First-principles data

[r2SCAN meta-GGA] intermetallic ZrCoNi in Imma: PDOS(EF) of zirconium 4d orbitals per eV per atom of Zr = 0.81, PDOS(EF) of cobalt 3d orbitals per eV per atom of Co = 0.78, PDOS(EF) of nickel 3d orbitals per eV per atom of Ni = 0.61
[r2SCAN meta-GGA] titanium niobium vanadium boride (Ti₂NbV₂B₆) in Cmmm: PDOS(EF) of titanium 3d orbitals per eV per atom of Ti = 0.44, PDOS(EF) of niobium 4d orbitals per eV per atom of Nb = 0.26, PDOS(EF) of vanadium 3d orbitals per eV per atom of V = 0.56, PDOS(EF) of boron 2p orbitals per eV per atom of B = 0.041
[r2SCAN+rVV10] Pt₃Y₈Te₄S in R3̄m: PDOS(EF) of yttrium 4d orbitals per eV per atom of Y = 0.95, PDOS(EF) of platinum 5d orbitals per eV per atom of Pt = 0.090, PDOS(EF) of tellurium 5s orbitals per eV per atom of Te = 0.011, PDOS(EF) of tellurium 5p orbitals per eV per atom of Te = 0.13, PDOS(EF) of sulfur 3p orbitals per eV per atom of S = 0.058
[r2SCAN meta-GGA] LaAgAl3 in Cmcm: PDOS(EF) of lanthanum 5d orbitals per eV per atom of La = 0.71, PDOS(EF) of lanthanum 4f orbitals per eV per atom of La = 0.065, PDOS(EF) of silver 4d orbitals per eV per atom of Ag = 0.047, PDOS(EF) of aluminum 3p orbitals per eV per atom of Al = 0.23
[r2SCAN meta-GGA] intermetallic Ni₃Rh₇ in C2/m: PDOS(EF) of nickel 3d orbitals per eV per atom of Ni = 0.84, PDOS(EF) of rhodium 4d orbitals per eV per atom of Rh = 1.10
[r2SCAN meta-GGA] intermetallic CrPd₄Cu₃ in P4/mmm: PDOS(EF) of chromium 3d orbitals per eV per atom of Cr = 1.30, PDOS(EF) of palladium 4d orbitals per eV per atom of Pd = 0.33, PDOS(EF) of copper 3d orbitals per eV per atom of Cu = 0.18
[r2SCAN meta-GGA] intermetallic YCuZn₂ in Cmcm: PDOS(EF) of yttrium 4d orbitals per eV per atom of Y = 0.94, PDOS(EF) of copper 3d orbitals per eV per atom of Cu = 0.062, PDOS(EF) of zinc 3d orbitals per eV per atom of Zn = 0.011
[r2SCAN meta-GGA] Ba2CaAg2 in P4/mbm: PDOS(EF) of barium 5d orbitals per eV per atom of Ba = 0.81, PDOS(EF) of calcium 3d orbitals per eV per atom of Ca = 0.50, PDOS(EF) of silver 4d orbitals per eV per atom of Ag = 0.021